Computed values

Calculations on trigonal ZrVMo₂N₄ in P3m1, no. 156 with PBEsol+DMFT yield a largest lasting moment of a d shell in the paramagnet of 0.448 μB, a largest instantaneous moment of a d shell of 1.772 μB and a mass enhancement of the quasiparticles of 1.381.

With DFT-PBEsol, we obtain for Li3ZnSc8Ni4 in I4/mmm a formation energy of -0.24 eV per atom.